Computed values

SnSi<sub>4</sub>GeC<sub>4</sub> in No. 8 was studied in PET-OMAD-S (machine-learned potential), where its bulk modulus equals 158 GPa.

Ge<sub>5</sub>C<sub>3</sub> in No. 215 was studied in LDA, where its bulk modulus equals 145 GPa.

TiMoSi<sub>2</sub> in No. 31 was studied in PET-OMat-S (machine-learned potential), where its bulk modulus equals 171 GPa.

Al<sub>4</sub>As<sub>3</sub>P in No. 215 was studied in PBE+D3(BJ), where its bulk modulus equals 76 GPa.

Pb<sub>9</sub>Cd<sub>3</sub>Se<sub>4</sub>S<sub>2</sub>Te<sub>6</sub> in No. 12 was studied in PET-OMAD-S (machine-learned potential), where its bulk modulus equals 47 GPa.

NaLiCl<sub>2</sub> in No. 123 was studied in PBEsol, where its bulk modulus equals 30 GPa.

Cd<sub>2</sub>Zn<sub>3</sub>S<sub>3</sub>Te<sub>2</sub> in No. 160 was studied in Stillinger-Weber (force field), where its bulk modulus equals 80 GPa.

WMo2Si6 in C222 was studied in PET-OMAD-S+D3(BJ) (machine-learned potential), where its bulk modulus equals 223 GPa.

Within PBEsol, Sn<sub>5</sub>SiGe<sub>6</sub> in No. 156 is found to have a bulk modulus of 55 GPa.

Cd<sub>2</sub>Hg<sub>2</sub>TeSe<sub>3</sub> in No. 156 was studied in Stillinger-Weber (force field), where its bulk modulus equals 50 GPa.

Within MACE-MPA-0+D3(BJ) (machine-learned potential), Cd4Hg4SSeTe6 in Pmm2, No. 25 is found to have a bulk modulus of 41 GPa.

Within PET-OMat-S (machine-learned potential), Hf2Ti7 in Amm2 is found to have a bulk modulus of 100 GPa.